DFT results

## monoclinic ordered Li$_{4}$Ba$_{1.5}$Ca$_{1.5}$Si$_{2}$N$_{6}$ (C2/m)
r2SCAN+rVV10 results
volumetric mass density: 3.97 g/cc
formation energy with respect to competing phases: 17 meV/atom
cohesion energy: 4.55 eV/atom

## orthorhombic RbSnGeSiP$_{3}$ (Cmc2$_{1}$)
r2SCAN+rVV10 results
volumetric mass density: 3.62 g/cc
formation energy with respect to competing phases: -8 meV/atom
cohesion energy: 3.74 eV/atom

## Sr16AcBi8Sc7O48 (P-1)
HSE06 results
volumetric mass density: 6.48 g/cc
formation energy with respect to competing phases: 17 meV/atom

## hexagonal calcium zinc carbide (CaZnC$_{4}$) (P6/mmm)
r2SCAN+rVV10 results
volumetric mass density: 3.04 g/cc
formation energy with respect to competing phases: 71 meV/atom
cohesion energy: 5.87 eV/atom
total density of states (TDOS) at E$_{F}$: 0.23 per eV per atom

## tetragonal CaY$_{2}$Sb$_{2}$Te (I4/mmm)
r2SCAN+rVV10 results
volumetric mass density: 5.39 g/cc
formation energy with respect to competing phases: 36 meV/atom
cohesion energy: 4.71 eV/atom
total density of states (TDOS) at E$_{F}$: 0.06 per eV per atom

## tetragonal Li$_{2}$MgGeSe$_{4}$ (I-4)
r²SCAN results
volumetric mass density: 3.63 g/cc
formation energy with respect to competing phases: -5 meV/atom
cohesion energy: 3.42 eV/atom
measured: Li2MgGeSe4 (orthorhombic): density = 3.686 g/cm³ (single crystal, 153 K, calculated from X-ray cell)

## orthorhombic ytterbium rhodium gallium germanide (YbRhGaGe) (Pnma)
r²SCAN results
volumetric mass density: 9.73 g/cc
formation energy with respect to competing phases: 45 meV/atom
cohesion energy: 4.32 eV/atom
total density of states (TDOS) at E$_{F}$: 0.92 per eV per atom

## orthorhombic scandium hafnium tungsten carbide (ScHfW$_{3}$C$_{5}$) (Pmn2$_{1}$)
r²SCAN results
volumetric mass density: 12.65 g/cc
formation energy with respect to competing phases: 14 meV/atom
cohesion energy: 7.70 eV/atom
total density of states (TDOS) at E$_{F}$: 0.32 per eV per atom

## orthorhombic cesium terbium mercury selenide (CsTbHgSe$_{3}$) (Cmcm)
r2SCAN+rVV10 results
volumetric mass density: 6.53 g/cc
formation energy with respect to competing phases: -15 meV/atom

## orthorhombic cesium zirconium nitride (CsZr$_{4}$N$_{5}$) (Cmmm)
r2SCAN+rVV10 results
volumetric mass density: 6.15 g/cc
formation energy with respect to competing phases: 179 meV/atom
cohesion energy: 6.41 eV/atom
total density of states (TDOS) at E$_{F}$: 0.16 per eV per atom

## orthorhombic cesium bismuth tantalum oxide (Cs$_{5}$BiTaO$_{3}$) (Cmc2$_{1}$)
r2SCAN+rVV10 results
volumetric mass density: 4.26 g/cc
formation energy with respect to competing phases: 148 meV/atom
cohesion energy: 3.88 eV/atom
total density of states (TDOS) at E$_{F}$: 0.29 per eV per atom

## Ta3Nb2O11ClF (P1)
r2SCAN+D4 results
volumetric mass density: 5.76 g/cc
formation energy with respect to competing phases: 76 meV/atom
total density of states (TDOS) at E$_{F}$: 0.20 per eV per atom